Simulation summary

| Crystal | Symmetry | Theory | Result |
|---|---|---|---|
| CaLa | P-3m1, trigonal | r²SCAN | width of the energy range where the principal components of Re ε differ in sign 0.00 eV; mean interband ε″ (800–2500 nm) 35 |
| AuRu2O3F6 | Cm, monoclinic | r²SCAN | hole effective mass along the a axis 1.2 m_e; hole effective mass along b 2.2 m_e |